| compound | space group | system | method | remark | result |
|---|---|---|---|---|---|
| tetragonal P42/nmc phase of ZrO2 with Mo substituting on 12.5% of the cation sublattice, charge-balanced by vacancies on 6.25% of the cation sites | - | cell and ions relaxed to zero stress, single Zr26Mo4O64 SQS cell | DFT (PBEsol) | the same calculation in r2SCAN+rVV10 missed its lab check; the tetragonal cell is distorted, and is tetragonal only on average | energy relative to the polar Pca21 phase -6.5 meV per formula unit |
| InGaZnO4 with an amorphous structure | - | O atom (bonded to 2 In, 1 Ga and 1 Zn; 3.61 Å from the defect) at an O vacancy holding one H (charge +1; as H on metal; the missing O was bonded to 3 In and 1 Ga; nearest metals Ga at 1.9 Å, In at 2.2 Å, In at 2.4 Å, In at 2.6 Å and Ga at 3.6 Å) | LAK on r2SCAN geometries | such values missed their lab check; a learned potential made the glass | quadrupole coupling C_Q of ¹⁷O 3.82 MHz |
| amorphous In-Ga-Zn-O (In:Ga:Zn = 1:3:6) | - | O atom (bonded to 1 In, 1 Ga and 2 Zn; 2.99 Å from the defect) at an O vacancy holding two H (charge +2; as one H on metal and a hydroxyl; the missing O was bonded to 1 In, 1 Ga and 2 Zn; nearest metals Ga at 1.9 Å, Zn at 2.0 Å, Zn at 2.2 Å, In at 3.1 Å and Ga at 3.5 Å) | DFT (r2SCAN) | such values missed their lab check; a learned potential made the glass | quadrupole coupling C_Q of ¹⁷O -2.21 MHz; field-gradient asymmetry η 0.82 |
| wurtzite GaN co-doped with Ca (33.3% of cation sites) and Nb (16.7% of cation sites) | - | cell and ions relaxed to zero stress, single Ga24Ca16Nb8N48 SQS cell | DFT (LDA) | not checked against measurements | longitudinal sound speed along c at open circuit 5.60 km/s |
| amorphous In-Ga-Zn oxide (In:Ga:Zn = 1:2:1) | - | Ga atom (bonded to 4 O; 3.91 Å from the defect) at interstitial H (charge -1; as a hydroxyl; nearest metals Ga at 2.4 Å, In at 2.5 Å, Ga at 3.0 Å, In at 3.3 Å and Ga at 3.3 Å) | DFT (r2SCAN) | such values missed their lab check; a learned potential made the glass; metals trap two of the electrons, and in HSE06 such forms are almost never as stable as charge +1; includes a lasting rearrangement of the glass; the sign means little, as η is near 1 | quadrupole coupling C_Q of ⁷¹Ga 14.6 MHz; field-gradient asymmetry η 0.95 |
| amorphous Si2N2O slab bearing NH2 (1.7 nm⁻²), OH (3.4 nm⁻²) and NH (3.4 nm⁻²) | - | reaction O-H* + MoOCl4 → O-MoOCl3* + HCl, A = 1.18 nm², P = 10 Pa | transition-state theory on HSE06-D3(BJ)//r2SCAN+rVV10 | not checked against measurements; its edge-sharing tetrahedra may be unusually reactive; one patch of a glass that a learned potential made; the adsorbed by-product has given its proton to another atom; the slab has a lower form | Arrhenius activation energy of desorption of the gaseous product (250 °C) 0.54 eV; log10 of the rate constant of desorption of the gaseous product in s⁻¹ (250 °C) 11.5 |
| rhombohedral BTO | R3m, rhombohedral | La-on-Ti substitution (La(Ti)) | DD-RSH-CAM | - | distance from the La atom to its nearest neighbour, O (charge +1) 2.18 Å; displacement of the La atom from the lattice site (charge +1) 0.12 Å; distance from the La atom to its nearest neighbour, O (charge 0) 2.27 Å; displacement of the La atom from the lattice site (charge 0) 0.11 Å; distance from the La atom to its nearest neighbour, O (charge -1) 2.27 Å; displacement of the La atom from the lattice site (charge -1) 0.14 Å |
| elementary step SiBr(CH3)3* + * → Si(CH3)3* + Br* on Mo(110) | - | - | rev-vdW-DF2 | - | Si-Br distance in the transition state (breaking bond) 2.63 Å; magnitude of the transition state's imaginary frequency (rigid slab) 92 cm-1; net Bader charge on the adsorbate in the transition state -0.19 e; zero-point correction to the forward barrier -0.02 eV |